DFT results

a-InGaZnO₄ + 1 H2O (incorporated molecularly or as 2 OH), at a site beside a void where it rests at charge 0 as two hydroxyls, with O bonded to Zn at 2.01 Å, Zn at 2.06 Å, In at 2.20 Å, and O bonded to Ga at 2.02 Å, In at 2.12 Å
functional: HISS
remark: a learned potential made the glass; not checked against measurements, and a related check on crystals missed; one site in one model
energy as two hydroxyls less that as the whole molecule: -0.15 eV